First-principles data

[DD-PBE0 on HSE06 geometries] monoclinic HfO2, Sn-Ta pair (Sn(Hf)–Ta(Hf)), charge 0, spin 1/2, about C1 symmetry, nucleus: O with 1 Ta at 2.10 Å, 2 Hf at 2.14 to 2.23 Å and 1 Sn at 2.41 Å, 2.41 Å from the atom with the most spin (remark: this charge is never the stable one; the sign means little, as η is near 1): ¹⁷O quadrupole coupling constant = 0.90 MHz